Computed values

CaGeO3 (Pbca) by a learned potential, harmonic, on a structure that the potential relaxed and DFT didn't => frequency of the softest zone-centre optic mode with a machine-learning interatomic potential (negative when imaginary) 45 cm-1, maximum phonon frequency at Γ from a machine-learned interatomic potential (no NAC) 922 cm-1, minimum phonon frequency over cell-doubling q-points with a machine-learned interatomic potential (negative values denote imaginary frequencies) 26 cm-1, largest imaginary phonon frequency from a machine-learning potential (given as negative, 0 if none) 0 cm-1, maximum phonon frequency (machine-learning potential) 925 cm-1, average phonon frequency from a machine-learning interatomic potential 387 cm-1